Relaxed structures from a DFT study of Al at the Σ9 (114)[1-10] symmetric tilt grain boundary in bcc W

They can include metastable forms and reference structures, such as a clean host or a free molecule. Learned potentials proposed many of the starting structures, and made any amorphous part.

A slab (AlW136), relaxed in r2SCAN with the first 16 atoms held:
137
Lattice="8.9633 0 0 0 9.507 0 0 0 37.62" pbc="T T F"
W 1.118 1.803 18.178
W 5.6 1.803 18.178
W 3.359 6.556 18.178
W 7.84 6.556 18.178
W 3.359 2.422 19.539
W 7.84 2.422 19.539
W 1.118 7.175 19.539
W 5.6 7.175 19.539
W 1.118 4.515 19.801
W 5.6 4.515 19.801
W 3.359 9.269 19.801
W 7.84 9.269 19.801
W 1.118 1.886 20.932
W 5.6 1.886 20.932
W 3.359 6.64 20.932
W 7.84 6.64 20.932
Al 1.112 4.393 5.694
W 3.318 2.461 6.484
W 7.867 2.463 6.486
W 1.111 7.029 6.497
W 5.591 7.035 6.499
W 5.596 0.129 7.144
W 3.349 4.963 7.11
W 7.84 4.964 7.11
W 1.114 0.101 7.184
W 5.594 2.867 7.748
W 1.114 2.816 7.825
W 3.364 7.611 7.79
W 7.826 7.61 7.789
W 3.367 0.752 8.494
W 7.824 0.752 8.492
W 1.114 5.504 8.527
W 5.596 5.513 8.539
W 3.364 3.423 9.329
W 7.829 3.423 9.33
W 1.115 8.183 9.308
W 5.597 8.18 9.307
W 5.596 1.301 10.041
W 1.115 1.293 10.071
W 3.358 6.053 10.055
W 7.835 6.052 10.055
W 1.115 3.921 10.803
W 5.596 3.925 10.793
W 3.36 8.689 10.793
W 7.835 8.689 10.794
W 3.358 1.807 11.528
W 7.834 1.807 11.528
W 1.115 6.557 11.537
W 5.596 6.561 11.538
W 3.355 4.454 12.295
W 7.838 4.454 12.295
W 1.115 9.205 12.289
W 5.597 9.209 12.284
W 1.116 2.346 13.043
W 5.598 2.346 13.04
W 3.357 7.098 13.045
W 7.838 7.099 13.045
W 3.357 0.231 13.774
W 7.839 0.23 13.774
W 1.116 4.984 13.777
W 5.598 4.984 13.775
W 3.357 2.864 14.519
W 7.839 2.864 14.519
W 1.116 7.617 14.522
W 5.597 7.619 14.521
W 1.116 0.738 15.263
W 5.598 0.739 15.261
W 3.357 5.494 15.264
W 7.837 5.494 15.263
W 1.116 3.402 16.029
W 5.598 3.402 16.028
W 3.358 8.156 16.029
W 7.838 8.155 16.029
W 3.357 1.267 16.787
W 7.838 1.266 16.788
W 1.116 6.019 16.786
W 5.598 6.019 16.786
W 3.359 3.977 17.467
W 7.84 3.977 17.467
W 1.118 8.73 17.466
W 5.6 8.731 17.465
W 3.359 4.044 21.601
W 7.84 4.044 21.601
W 1.118 8.797 21.601
W 5.6 8.797 21.601
W 3.358 1.349 22.343
W 7.84 1.349 22.344
W 1.117 6.102 22.343
W 5.599 6.102 22.344
W 1.117 3.485 23.084
W 5.599 3.484 23.084
W 3.358 8.238 23.084
W 7.84 8.238 23.084
W 1.118 0.824 23.851
W 5.6 0.824 23.851
W 3.359 5.578 23.851
W 7.84 5.578 23.851
W 3.358 2.948 24.574
W 7.84 2.948 24.574
W 1.118 7.701 24.574
W 5.599 7.701 24.574
W 3.358 0.308 25.321
W 7.839 0.308 25.321
W 1.117 5.061 25.321
W 5.599 5.061 25.321
W 1.116 2.419 26.071
W 5.598 2.419 26.072
W 3.357 7.173 26.072
W 7.839 7.173 26.072
W 3.357 4.536 26.822
W 7.839 4.536 26.822
W 1.116 9.29 26.822
W 5.598 9.29 26.822
W 3.357 1.912 27.557
W 7.838 1.912 27.557
W 1.116 6.665 27.557
W 5.597 6.665 27.557
W 1.117 4.036 28.29
W 5.598 4.036 28.29
W 3.358 8.79 28.29
W 7.839 8.79 28.29
W 1.116 1.365 29.101
W 5.597 1.365 29.101
W 3.357 6.119 29.101
W 7.838 6.119 29.101
W 3.357 3.466 29.841
W 7.839 3.466 29.841
W 1.116 8.22 29.841
W 5.598 8.22 29.841
W 3.355 0.738 30.454
W 7.836 0.738 30.454
W 1.114 5.491 30.454
W 5.596 5.491 30.454
W 1.114 2.981 31.11
W 5.595 2.981 31.11
W 3.355 7.734 31.11
W 7.836 7.734 31.11

A slab (AlW135), relaxed in r2SCAN with the first 16 atoms held:
136
Lattice="8.9633 0 0 0 9.507 0 0 0 37.62" pbc="T T F"
W 1.118 1.803 18.178
W 5.6 1.803 18.178
W 3.359 6.556 18.178
W 7.84 6.556 18.178
W 3.359 2.422 19.539
W 7.84 2.422 19.539
W 1.118 7.175 19.539
W 5.6 7.175 19.539
W 1.118 4.515 19.801
W 5.6 4.515 19.801
W 3.359 9.269 19.801
W 7.84 9.269 19.801
W 1.118 1.886 20.932
W 5.6 1.886 20.932
W 3.359 6.64 20.932
W 7.84 6.64 20.932
W 3.351 2.369 6.505
W 7.832 2.369 6.505
W 1.11 7.122 6.505
W 5.591 7.122 6.505
W 1.113 0.128 7.159
W 5.594 0.128 7.159
W 3.353 4.882 7.159
W 7.835 4.882 7.159
W 1.114 2.858 7.776
W 5.596 2.858 7.776
W 3.355 7.611 7.776
W 7.837 7.611 7.776
W 3.355 0.754 8.511
W 7.836 0.754 8.511
W 1.114 5.508 8.511
W 5.596 5.508 8.511
W 3.356 3.424 9.323
W 7.838 3.424 9.323
W 1.115 8.178 9.323
W 5.597 8.178 9.323
W 1.114 1.3 10.057
W 5.596 1.3 10.057
W 3.355 6.054 10.057
W 7.837 6.054 10.057
W 1.115 3.927 10.799
W 5.597 3.927 10.799
W 3.356 8.681 10.799
W 7.838 8.681 10.799
W 3.355 1.804 11.534
W 7.837 1.804 11.534
W 1.115 6.558 11.535
W 5.596 6.558 11.535
W 3.356 4.452 12.291
W 7.838 4.452 12.291
W 1.115 9.206 12.291
W 5.597 9.206 12.291
W 1.116 2.344 13.045
W 5.598 2.344 13.045
W 3.357 7.098 13.045
W 7.839 7.098 13.045
W 3.358 0.229 13.774
W 7.839 0.229 13.774
W 1.117 4.983 13.774
W 5.599 4.983 13.774
W 3.357 2.862 14.521
W 7.839 2.862 14.521
W 1.116 7.616 14.521
W 5.598 7.616 14.521
W 1.116 0.737 15.262
W 5.598 0.737 15.262
W 3.357 5.491 15.263
W 7.839 5.491 15.262
W 1.116 3.4 16.028
W 5.598 3.4 16.029
W 3.357 8.154 16.029
W 7.839 8.154 16.029
W 3.357 1.264 16.786
W 7.839 1.264 16.787
W 1.117 6.018 16.786
W 5.598 6.018 16.786
W 3.359 3.976 17.466
W 7.84 3.977 17.466
W 1.118 8.73 17.467
W 5.6 8.73 17.467
W 3.359 4.042 21.603
W 7.841 4.043 21.604
W 1.119 8.798 21.602
W 5.6 8.798 21.603
W 7.84 1.349 22.346
W 3.359 1.351 22.344
W 1.116 6.103 22.341
W 5.6 6.103 22.341
W 1.116 3.485 23.084
W 5.601 3.485 23.084
W 3.358 8.238 23.087
W 7.84 8.241 23.083
W 5.599 0.827 23.85
W 3.359 5.576 23.843
W 1.119 0.827 23.851
W 7.84 5.58 23.852
W 3.358 2.944 24.586
W 7.84 2.949 24.581
W 1.117 7.705 24.577
W 5.601 7.705 24.578
W 3.359 0.309 25.32
W 7.84 0.311 25.331
W 1.116 5.065 25.316
W 5.599 5.065 25.315
W 1.121 2.423 26.072
W 5.596 2.423 26.072
W 3.358 7.178 26.069
W 7.839 7.179 26.069
W 3.358 4.529 26.801
W 7.84 4.537 26.828
W 1.118 9.296 26.823
W 5.597 9.296 26.822
W 3.357 1.887 27.596
W 7.839 1.914 27.567
W 1.107 6.671 27.562
W 5.608 6.671 27.562
W 1.117 4.039 28.289
W 5.599 4.04 28.288
W 3.358 8.774 28.296
W 7.84 8.787 28.306
W 3.358 6.085 29.024
W 1.095 1.39 29.086
W 5.619 1.39 29.086
W 7.84 6.136 29.099
W 3.356 3.476 29.826
W 1.167 8.231 29.84
W 5.547 8.231 29.841
W 7.839 3.494 29.872
W 7.838 0.721 30.448
W 1.127 5.542 30.483
W 5.585 5.54 30.482
Al 3.356 0.741 30.613
W 1.127 2.997 31.096
W 5.585 2.998 31.096
W 3.357 7.384 31.1
W 7.84 7.71 31.097

A slab (AlW136), relaxed in r2SCAN with the first 16 atoms held:
137
Lattice="8.9633 0 0 0 9.507 0 0 0 37.62" pbc="T T F"
W 1.118 1.803 18.178
W 5.6 1.803 18.178
W 3.359 6.556 18.178
W 7.84 6.556 18.178
W 3.359 2.422 19.539
W 7.84 2.422 19.539
W 1.118 7.175 19.539
W 5.6 7.175 19.539
W 1.118 4.515 19.801
W 5.6 4.515 19.801
W 3.359 9.269 19.801
W 7.84 9.269 19.801
W 1.118 1.886 20.932
W 5.6 1.886 20.932
W 3.359 6.64 20.932
W 7.84 6.64 20.932
W 3.35 2.369 6.505
W 7.832 2.368 6.505
W 1.109 7.121 6.505
W 5.591 7.121 6.505
W 1.112 0.127 7.159
W 5.594 0.127 7.159
W 3.353 4.881 7.159
W 7.835 4.881 7.159
W 1.114 2.857 7.776
W 5.595 2.857 7.776
W 3.354 7.611 7.776
W 7.836 7.611 7.776
W 3.354 0.754 8.511
W 7.836 0.754 8.511
W 1.113 5.508 8.511
W 5.595 5.508 8.511
W 3.356 3.424 9.323
W 7.837 3.424 9.323
W 1.115 8.177 9.323
W 5.596 8.177 9.323
W 1.114 1.3 10.057
W 5.595 1.3 10.057
W 3.355 6.053 10.057
W 7.836 6.053 10.057
W 1.115 3.927 10.799
W 5.596 3.927 10.799
W 3.356 8.681 10.799
W 7.837 8.681 10.799
W 3.355 1.804 11.534
W 7.837 1.804 11.534
W 1.114 6.558 11.535
W 5.596 6.558 11.535
W 3.356 4.452 12.291
W 7.837 4.452 12.291
W 1.115 9.206 12.291
W 5.597 9.205 12.291
W 1.116 2.344 13.045
W 5.598 2.344 13.045
W 3.357 7.097 13.045
W 7.838 7.097 13.045
W 3.357 0.229 13.774
W 7.839 0.229 13.774
W 1.117 4.982 13.773
W 5.598 4.983 13.774
W 3.357 2.862 14.521
W 7.839 2.862 14.521
W 1.116 7.616 14.521
W 5.598 7.616 14.521
W 1.116 0.737 15.263
W 5.597 0.737 15.263
W 3.356 5.491 15.263
W 7.838 5.491 15.262
W 1.116 3.4 16.029
W 5.598 3.4 16.029
W 3.357 8.154 16.029
W 7.838 8.154 16.029
W 3.357 1.265 16.787
W 7.839 1.264 16.787
W 1.116 6.018 16.786
W 5.598 6.018 16.787
W 3.359 3.977 17.466
W 7.84 3.977 17.466
W 1.118 8.73 17.467
W 5.6 8.73 17.467
W 3.36 4.046 21.601
W 7.84 4.045 21.6
W 1.118 8.798 21.601
W 5.6 8.798 21.602
W 3.359 1.351 22.343
W 7.839 1.352 22.343
W 1.117 6.103 22.343
W 5.599 6.104 22.345
W 1.117 3.486 23.083
W 5.598 3.487 23.084
W 3.358 8.239 23.086
W 7.839 8.239 23.086
W 1.118 0.826 23.848
W 5.599 0.826 23.849
W 3.358 5.579 23.851
W 7.84 5.579 23.85
W 3.358 2.949 24.574
W 7.84 2.95 24.574
W 1.118 7.703 24.576
W 5.6 7.703 24.578
W 3.357 0.309 25.317
W 7.84 0.31 25.317
W 1.117 5.062 25.323
W 5.599 5.065 25.327
W 1.117 2.42 26.07
W 5.598 2.423 26.068
W 3.36 7.177 26.078
W 7.836 7.177 26.077
W 3.362 4.545 26.828
W 7.837 4.545 26.827
W 1.117 9.285 26.817
W 5.598 9.289 26.828
W 1.117 6.658 27.542
W 3.36 1.912 27.558
W 7.836 1.911 27.558
W 5.598 6.667 27.572
W 1.116 4.042 28.304
W 5.599 4.04 28.305
W 3.366 8.79 28.285
W 7.831 8.79 28.284
W 1.116 1.363 29.087
W 5.598 1.372 29.075
W 3.369 6.117 29.117
W 7.827 6.117 29.119
W 3.367 3.468 29.828
W 7.828 3.467 29.829
W 1.117 8.179 29.79
W 5.596 8.23 29.868
W 1.114 5.466 30.43
W 3.352 0.817 30.504
W 7.841 0.819 30.503
W 5.597 5.496 30.47
W 1.116 2.89 31.116
W 5.594 2.902 31.116
W 3.324 7.824 31.13
W 7.872 7.826 31.128
Al 1.115 0.249 31.919
